formula & theory & remark & result & measured \\
\hline
tetragonal CuInSe$_2$(101) on a tetragonal CuInS$_2$(101) substrate, lattice match 2 & r²SCAN+rVV10 with HSE06 band edges & not checked against measurements & valence band offset ΔE$_v$ (positive if lower in CuInS$_2$) 0.26 eV; conduction band offset ΔE$_c$ (positive if lower in CuInS$_2$) -0.19 eV & the interface of CuInS2 with CuInSe2 (chalcopyrite): valence band offset 0.87 eV (in size, XPS) \\
zircon-type ZrSiO$_4$(100) on a rhombohedral CuInO$_2$(01$\bar{1}$2) substrate & r²SCAN+rVV10 with HSE06 band edges & - & valence band offset ΔE$_v$ (positive if lower in CuInO$_2$) -2.32 eV; conduction band offset ΔE$_c$ (positive if lower in CuInO$_2$) 2.48 eV & - \\
I-42d ZnGeAs2(100) on F-43m AlAs(100), fit 2 & r²SCAN+rVV10 with HSE06 band edges & not checked against measurements & valence band offset ΔE$_v$ (positive if lower in AlAs) 0.70 eV; conduction band offset ΔE$_c$ (positive if lower in AlAs) -0.25 eV & - \\
tetragonal MgSiAs$_2$(001) on a monoclinic Ga$_2$O$_3$(100) substrate & r²SCAN+rVV10 with HSE06 band edges & - & valence band offset ΔE$_v$ (positive if lower in Ga$_2$O$_3$) 2.74 eV; conduction band offset ΔE$_c$ (positive if lower in Ga$_2$O$_3$) 0.32 eV & - \\
cubic GaP(110) on a C-type Gd$_2$O$_3$(110) substrate & r²SCAN+rVV10 with HSE06 band edges & 4f levels left out & valence band offset ΔE$_v$ (positive if lower in Gd$_2$O$_3$) 2.93 eV; conduction band offset ΔE$_c$ (positive if lower in Gd$_2$O$_3$) -0.25 eV & - \\
tetragonal ZnSnP$_2$(110) on a tetragonal AlInP$_2$(112) [zincblende (110)] substrate, lattice match 2 & HSE06 hybrid DFT & not checked against measurements & valence band offset ΔE$_v$ (positive if lower in AlInP$_2$) 0.29 eV; conduction band offset ΔE$_c$ (positive if lower in AlInP$_2$) -0.17 eV & - \\
orthorhombic GeSe(100) on a cubic BaF$_2$(111) substrate & r²SCAN+rVV10 with HSE06 band edges & - & valence band offset ΔE$_v$ (positive if lower in BaF$_2$) 4.52 eV; conduction band offset ΔE$_c$ (positive if lower in BaF$_2$) -2.99 eV & - \\
chalcopyrite-type ZnSnSb$_2$(110) on a cubic AlSb(110) substrate & r²SCAN+rVV10 with dielectric-dependent hybrid r²SCAN band edges & not checked against measurements & valence band offset ΔE$_v$ (positive if lower in AlSb) 0.57 eV; conduction band offset ΔE$_c$ (positive if lower in AlSb) -0.78 eV & - \\
rhombohedral MgAl$_2$Se$_4$(0001) on a cubic BaSe(100) substrate & r²SCAN+rVV10 with HSE06 band edges & - & valence band offset ΔE$_v$ (positive if lower in BaSe) -0.64 eV; conduction band offset ΔE$_c$ (positive if lower in BaSe) -1.34 eV & - \\
cubic CdS(110) on a rhombohedral KPrS$_2$(10$\bar{1}$4) substrate & r²SCAN+rVV10 with HSE06 band edges & 4f levels left out & valence band offset ΔE$_v$ (positive if lower in KPrS$_2$) 0.49 eV; conduction band offset ΔE$_c$ (positive if lower in KPrS$_2$) -0.47 eV & - \\
cubic BaF$_2$(110) on a tetragonal BaZrN$_2$(001) substrate & r²SCAN+rVV10 with HSE06 band edges & - & valence band offset ΔE$_v$ (positive if lower in BaZrN$_2$) -5.57 eV; conduction band offset ΔE$_c$ (positive if lower in BaZrN$_2$) 1.28 eV & - \\
cubic GaAs(110) on a monoclinic AlGa$_3$N$_4$(010) [wurtzite (11-20)] substrate & r²SCAN+rVV10 with HSE06 band edges & - & valence band offset ΔE$_v$ (positive if lower in AlGa$_3$N$_4$) 1.53 eV; conduction band offset ΔE$_c$ (positive if lower in AlGa$_3$N$_4$) -0.89 eV & - \\